Computed values

Within MN12-SX, hexagonal AsBiK5Rb (space group P-6m2) is found to have a calculated band-gap energy of 0.3 eV.
tetragonal Br2Cl4Rb2Ti (space group I4/mmm) was studied in DFT-HSE06, where its GH equals 5.71 GPa, its VRH Young's modulus equals 14.59 GPa, its mixing enthalpy with respect to Fm-3m Rb2TiBr6 and Fm-3m Rb2TiCl6 equals 1.819 meV atom⁻¹, its Poisson's ratio (Voigt–Reuss–Hill average) equals 0.279, its longitudinal wave speed cL in a polycrystal equals 2.442 km/s and its shear sound speed (polycrystalline) equals 1.352 km/s.
the orthorhombic PbS3Sn(010) surface (space group Pnma) (3.9 Å slab) was studied in DFT-HSE06, where its ionization potential (IP) equals 6.7 eV.
Mercury at the zinc position (next to 2 Au, 6 Mg and 2 Zn) in monoclinic Au2Mg3Zn4 (space group C2/m) (on 1 of 16 sublattice sites) was studied in DFT-HSE06, where its D(E) averaged from about 0.4 eV below to about 0.4 eV above EF equals 0.273 states/eV per atom.